First-principles data

MgRhAuIn [P4mm, #99] was studied in r2SCAN, where its resistivity times mean free path along worst axis equals 14.6 ×10⁻¹⁶ Ω m².